First-principles data

Compound, System, Theory, Remark, Mean energy of the majority-spin W d level in the conduction band (above the valence band edge) [eV], Bottom of the majority-spin W d level in the conduction band (above the valence band edge) [eV], Top of the majority-spin W d level in the conduction band (above the valence band edge) [eV], Filling of the majority-spin W d level in the conduction band [%], Share on W of the majority-spin W d level in the conduction band [%]
"W_Zn-doped Zn2SnO4 (P4122) at 6.25% site fraction, 1.5×10²¹ W/cm³", "periodic array of neutral dopants, site beside 6 O, at the undoped r2SCAN lattice, site symmetry 2, no spin-orbit coupling", r2SCAN, not checked against measurements, 2.65, 2.37, 2.82, 100, 76